DFT results

hexagonal perovskite rubidium nickel trichloride, -1.5% biaxial strain in the (0001) plane by r²SCAN -> calculated band gap 2.19 eV
CdZnSeTe (Pmm2) by HSE06@PBE -> calculated band gap 1.51 eV
Al3P2As (P3m1), +0.5% uniaxial strain along [0001] by GGA-PBE -> calculated band gap 1.56 eV
Cs2RbLaCl6 (Fm-3m) by HSE03 -> calculated band gap 5.86 eV